Calculated properties

ThP2 (Pnma), (102) surface, another cut by r2SCAN+rVV10 → surface energy 1.30 J/m^2